Simulation summary

4H-SiC (space group P63mc), As on Si's site next to Mg on Si's site, 4H polytype, charge 0, spin 1/2, on the quasi-cubic site of Si and the quasi-cubic site of Si, about C1 symmetry, nucleus: C with 3 Si at 1.85 to 1.87 Å and 1 Mg at 2.17 Å, with the most spin by r2SCAN on HSE06 geometries -> Voronoi spin population of the atom 0.518 electrons
ferroelectric orthorhombic hafnium oxide, pair made of Mg on the Hf site and Si on the Hf site, charge -3, spin 1/2, about C1 symmetry, nucleus: Hf with 7 O at 2.08 to 2.21 Å, 3.3 Å from the atom with the most spin by DD-PBE0 on HSE06 geometries (remark: the electron may be partly the host's own) -> Voronoi spin population of the atom 0.005 electrons